First-principles data

- GaAl3As4 (Cm), Cm order with 46% unlike pairs: r²SCAN (remark: doubtful: it includes the strain energy of another functional's geometry) ΔE relative to the Cm ordered structure (42% unlike pairs) 0.226 meV atom⁻¹
- RbCd2AsSe (I-4m2): PET-OMAD-S (machine-learned potential) (remark: without LO-TO splitting) highest Γ-point phonon frequency 200 cm^-1